{"compound": "bare Mo(110) slab", "system": "reaction [C6H12BO2]* + MoO2Cl2 → Cl* + [C6H12BO2]MoO2Cl* at a full inhibitor layer of pinacolborane (bound by HBpin → BC6H12O2* + ½ H2; 2.6 per nm²), in-plane cell area 1.54 nm², pressure of the gas 10 Pa", "method": "transition-state theory on rev-vdW-DF2//r²SCAN+rVV10", "remark": "not checked against measurements; from a constrained structure, not a true saddle; the top may be a constrained point on the way into the layer; with estimated vibrations", "log10 of the reverse rate constant in s⁻¹ (400 °C)": -16.6, "log10 of the reaction probability per collision (400 °C)": -9.2}
{"compound": "bare Cu(111)", "system": "reaction Ta(NtBu)(NMe2)3 → C10H26N4Ta* + H* (by C-H scission; Ta(NtBu)(NMe2)3 = (tert-butylimido)tris(dimethylamido)tantalum) at a full inhibitor layer of butanethiol (bound by BuSH → C4H9S* + ½ H2; 6.1 per nm²), less one molecule per cell,, 1.48 nm² cell, gas at 10 Pa", "method": "transition-state theory on optB88-vdW//r²SCAN+rVV10", "remark": "not checked against measurements; a product has no bond to the surface, and might desorb; a surface atom is drawn up, over an unknown barrier; an unconfirmed saddle; its electronic state is in doubt; with estimated vibrations", "log10 of the reverse rate constant in s⁻¹ (250 °C)": 2.9}
{"compound": "clean (100) surface of TiN", "system": "reaction [C6H13S]* + Mo(CO)6 → [C6H13S]Mo(CO)5* + CO at a full inhibitor layer of hexanethiol (bound by HexSH → C6H13S* + ½ H2; 5.6 per nm²), less one molecule per cell,, in-plane cell area 1.78 nm², pressure of the gas 10 Pa", "method": "transition-state theory on r²SCAN+rVV10", "remark": "not checked against measurements; a higher saddle may lie on the way; from a constrained structure, not a true saddle; other bonds change too; with estimated vibrations", "log10 of the reverse rate constant in s⁻¹ (250 °C)": 8.9}
{"compound": "W(110)-(2×1)-O (0.5 ML, threefold hollow sites)", "system": "reaction [C6H6N]* + HfCl4 → Cl* + [C6H6N]HfCl3* at a full inhibitor layer of aniline (bound by aniline → C6H6N* + ½ H2; 3.5 per nm²), less one molecule per cell,, in-plane cell area 1.70 nm², pressure of the gas 10 Pa", "method": "transition-state theory on rev-vdW-DF2//r²SCAN+rVV10", "remark": "not checked against measurements; from a constrained structure, not a true saddle; other bonds change too; with estimated vibrations", "log10 of the reverse rate constant in s⁻¹ (250 °C)": 1.5}